First-principles data

GaSb, carbon at the gallium position, 1 out of 16 by DFT-PBEsol → substitution energy 3.95 eV